DFT (LDA) run on Pb2GaSbO6 (space group P4/mmm) (remark: doubtful) finished: harmonic average of the effective mass of holes over crystal directions = 0.762 m0
DFT (r2SCAN) run on triclinic ordered Sn₀.₅Ge₀.₅S₁.₅Se₀.₅ (space group P1, triclinic), biaxially strained by +1.5% in the (001) plane (remark: doubtful) finished: harmonic average of the effective mass of holes over crystal directions = 0.664 m0
DFT (PBEsol) run on cotunnite (lead chloride) (space group Pnma, orthorhombic), +3.6% equibiaxial strain in (010), other strain components zero finished: harmonic average of the effective mass of holes over crystal directions = 3.599 m0, strain energy per atom = 8.855 meV per atom, half-trace of the in-plane stress tensor (compression negative) = 1.448 GPa
DFT (LDA) run on monoclinic ordered Ga₀.₄Al₀.₆P₀.₆As₀.₄ (space group Cm, monoclinic), biaxially strained by -3% in the (100) plane finished: harmonic average of the effective mass of holes over crystal directions = 0.253 m0, strain energy per atom = 20.82 meV per atom, half-trace of the in-plane stress tensor (compression negative) = -5.464 GPa
DFT (PBE) run on monoclinic NaAu₃S₂ (space group C2/m, monoclinic) finished: harmonic average of the effective mass of holes over crystal directions = 1.847 m0
DFT (PBEsol) run on rhombohedral Ga₄Cl₇ (space group R-3m, rhombohedral), under an applied pressure of 4 GPa finished: harmonic average of the effective mass of holes over crystal directions = 1.639 m0
GFN1-xTB (tight binding) run on trigonal ordered WS₁.₇₅Se₀.₂₅ (space group P3m1, trigonal), -3% axial strain in the [11-20] direction (remark: doubtful: it relaxed to a cell whose proportions differ from the given one's by over 8%) finished: harmonic average of the effective mass of holes over crystal directions = 0.830 m0, strain energy per atom = 10.38 meV per atom, σ (uniaxial, tension positive) = -6.697 GPa
revPBE+U run on monoclinic MgSnZn₂O₄ (space group C2/m, monoclinic) (remark: doubtful) finished: harmonic average of the effective mass of holes over crystal directions = 0.969 m0